Computed values

Task: estimate the PBEsol result for a sheet of Ti2WSe3Te3 (remark: doubtful: the cell and its end members may not have kept one structure).
Answer: E$_{mix}$ (reference: TiSeTe and WSeTe sheets of the same type) 54.16 meV/atom